First-principles data

| formula | symmetry | case | functional | remark | result |
|---|---|---|---|---|---|
| amorphous InGaZnO4 with 6.9 OH per nm² | - | reaction O-H* + O-AlCl2* → (O)2AlCl* + HCl (later ligand exchange; following O-H* + AlCl3 → O-AlCl2* + HCl; the grafted Al is bonded to one O and one OH of the surface), 1.16 nm² cell | r²SCAN+rVV10 | this method missed its lab check on barriers; may be largely strain; one patch of a glass that a learned potential made; other bonds change too; the products lie above the transition state; the saddle covers only part of the step | effective energy barrier including the desorption step (largest climb from any state to any later state) 1.85 eV |
| (2×1) Si(100) with F on every dimer atom, one each | - | etch step (*Si)2(*SiF)Si• + ClF3(g) → (*Si)2(*SiF)SiF + ClF2(g) (the dangling bond taking F from ClF3), simulation cell with a 1.18 nm² cross-section parallel to the surface | HSE06-D3(BJ)//r²SCAN+rVV10 | not checked against measurements; other bonds change too | reaction energy from the separated reactants to the adsorbed products, before desorption -5.80 eV |
| α-cristobalite SiO$_2$(101) surface with 4.9 single silanol groups per nm² | - | band of the bend of OH bonded to Si (mixed with the motion of the slab's own bonds; the lower in wavenumber of 2 such; one mode per cell) at the reacting site after the step O-H* + SiH2I2 → O-SiH2I* + HI, cell covering 1.6 square nanometres | DFT (PBEsol) | not checked against measurements; the product may have lower forms; less sure, as it couples to atoms that were held | infrared intensity per cell for polarization perpendicular to the surface 3.1 km/mol |
| the gas-phase dissociative electron attachment e⁻ + Si5H12 → Si(SiH3)3 + SiH3⁻ | - | - | r²SCAN-D4//ωB97X-D3(BJ) | not checked against measurements | thermochemical threshold at 0 K 1.63 eV |
| bare ruthenium(0001) | - | (1-ethyl-1,4-cyclohexadiene)(ethylbenzene)ruthenium adsorbed on a full inhibitor layer of acetic acid (bound by AcOH → C2H3O2* + ½ H2; 7.6 per nm²), 1.57 nm² supercell, gas pressure 10 Pa | transition-state theory on rev-vdW-DF2//r²SCAN+rVV10 | not checked against measurements; with estimated vibrations | log₁₀ of the equilibrium fractional surface coverage of the undissociated molecule at 250 °C, reactions excluded -11.7 |
| gas-phase reaction Ti(MeCp)Et3 → Ti(MeCp)HEt2 + C2H4 | - | - | transition-state theory on CCSD(T)//PBE0-D3(BJ) | not checked against measurements | log10 k∞ (s⁻¹) at 200 °C -1.6; log10 k∞ (s⁻¹) at 300 °C 0.9; log10 k∞ (s⁻¹) at 400 °C 2.7 |
| amorphous indium gallium zinc oxide with an atomic ratio of In:Ga:Zn = 1:3:6 | - | Zn atom (bonded to 4 O; 3.54 Å from the defect) at an O vacancy (charge 0; the missing O was bonded to 2 Ga and 1 Zn; nearest metals Ga at 1.3 Å, Ga at 1.3 Å, Zn at 3.0 Å, Zn at 3.0 Å and Zn at 3.5 Å) | DFT (r2SCAN) | not checked against measurements; a learned potential made the glass; includes a lasting rearrangement of the glass; with the core hole its sign may differ | initial-state Zn 1s binding energy relative to the average for zinc in the defect-free film 0.06 eV; ΔE$_B$(Zn 1s, initial state) with respect to the same site in the defect-free cell -0.12 eV |
| HfO2 | Pca21 | vacancy of O, on the O site with 4 Hf neighbours at a mean 2.18 Å, net spin 1 μB at charge -1 and 0 μB at charge -2 | HISS | this method missed its lab check | (−1/−2) CTL above the VBM 6.28 eV; (−1/−2) CTL below the CBM 0.69 eV |
| (110) face of bare molybdenum | - | ordered monolayer of the alkyne C14H26 (R-C≡CH → RCC* + ½ H2, R = dodecyl), packing density 3.58 molecules/nm², 1 per supercell | rev-vdW-DF2 | not checked against measurements | monolayer formation energy per molecule from the uncoated substrate and the vapor (negative values favorable) -4.40 eV; areal reaction energy ΔE/A (uncoated surface and gas as reference, ΔE < 0 favorable) -15.7 eV/nm²; substrate workfunction (WF) before SAM deposition 4.82 eV |
| Ruddlesden-Popper Sr$_3$Ti$_2$O$_7$ supercell (2 f.u.) containing 2 La and 2 Na on the Sr sublattice | - | lowest arrangement found, stress-free, space group Cc | DFT (PBEsol) | not checked against measurements | min. optical phonon freq. at Γ (24 atoms/cell, no NAC) 36 cm⁻¹; maximum optical phonon frequency at Γ (24-atom cell, LO–TO splitting neglected) 809 cm⁻¹ |
| amorphous In-Ga-Zn oxide (In:Ga:Zn = 2:3:1) | - | Ga atom (bonded to 5 O; 3.30 Å from the defect) at interstitial H (charge -1; as a hydroxyl; nearest metals Zn at 2.5 Å, Ga at 2.6 Å, In at 2.8 Å, In at 2.9 Å and In at 3.0 Å) | LAK on r²SCAN geometries | such values missed their lab check; a learned potential made the glass; metals trap two of the electrons, and in HSE06 such forms are almost never as stable as charge +1; includes a lasting rearrangement of the glass | ⁷¹Ga C_Q 17.2 MHz |
| gas-phase dissociation Al(NEt2)2 → Al(NEt2) + NEt2 | - | - | PBE0-D3(BJ)//ωB97X-D3(BJ) | not checked against measurements | dissociation energy at 0 K 1.93 eV |
| one P atom on free-standing pristine monolayer h-BN | - | - | transition-state theory on RPBE-D3(0) on r²SCAN+rVV10 geometries | not checked against measurements; bonds of the sheet break open; the guest pulls one of the sheet's atoms from its place; the atom probably desorbs more easily than it passes; assumes that the spin changes freely; rough, by a factor of ten or more; no tunnelling | log₁₀(k/s⁻¹) for through-sheet barrier crossing from the landing site at 25 °C -87.5; log₁₀(k/s⁻¹) for through-sheet barrier crossing from the landing site at 400 °C -33.1 |
| gas-phase DEA pathway from W(NH$_2$)$_3$ to the fragment anion NH$_2$⁻ and its neutral counterpart W(NH$_2$)$_2$ | - | - | B2GP-PLYP-D3(BJ)//ωB97X-D3(BJ) | not checked against measurements; a ground state's spin is unsure | thermochemical threshold at 0 K 3.55 eV |
| substitutional SH on the Se site in a freestanding 2H-MoSe$_2$ monolayer | - | - | r²SCAN+rVV10 | a lower bound, as the guest's own compounds aren't counted; not checked against measurements | formation energy when neutral (Mo-rich, with S from α-S and H from H2 gas) -0.08 eV; formation energy when neutral (Se-rich, with S from α-S and H from H2 gas) 0.94 eV |
| amorphous ternary oxide containing indium and gallium in a mole ratio of 1 to 2 | - | In atom (with a share of the trapped electrons; neighbours O at 2.13, 2.15 and 2.36 Å; nearest metal Ga at 2.79 Å; 1.96 Å from the defect) at an O vacancy holding one H (charge -1; as H on metal; the missing O was bonded to 2 In and 1 Ga; nearest metals Ga at 1.5 Å, In at 2.0 Å, In at 2.4 Å, Ga at 3.0 Å and Ga at 3.4 Å) | DFT (r2SCAN) | not checked against measurements; a learned potential made the glass; metals trap two of the electrons, and in HSE06 such forms are almost never as stable as charge +1; without the cell's charged background, about 0.2 eV higher per unit of positive charge; with the core hole its sign may differ | initial-state In 1s binding energy relative to the average for indium in the defect-free film -0.15 eV; ΔE$_B$(In 1s, initial state) with respect to the same site in the defect-free cell -0.26 eV |